Calculated properties

When Ta2LaGe2 in I4/mmm, #139 is calculated with MACE-MPA-0 (machine-learned potential), the stiffness matrix element C44 is 81.87 GPa and the Poisson's ratio (Hill) is 0.331. When ordered Hg0.25Zn0.75Te in Amm2, #38 is calculated with hybrid DFT (HSE06), the lowest ω_opt(Γ) (< 0 if imaginary) is 26.36 cm-1.